Gold incorporated on the hafnium sublattice (Au_Hf) in baddeleyite-type HfO2 (charge +1, atom: O with 1 Au at 1.98 Å and 2 Hf at 2.10 to 2.13 Å, 2.0 Å from the defect) was studied in r2SCAN ΔSCF (remark: such values missed their lab check), where its initial-state term of ΔEB(O 1s) (defective minus perfect crystal, same site) equals 1.68 eV. An O atom (in O3; bonded to O, and to Si of the surface) of reacted O3 (turned into CH3O3 (with CH3 from the slab, on Si)) on α-cristobalite SiO2(101) with 2.4 OSiMe3 and 2.4 OH per nm² (coverage 0.61 per nm²) was studied in r2SCAN ΔSCF on r2SCAN+rVV10 geometries (remark: not checked against measurements; one of several forms of this termination; other products may be lower), where its initial-state term of ΔEB(O 1s) relative to O bonded to O in gaseous O3 equals -2.21 eV.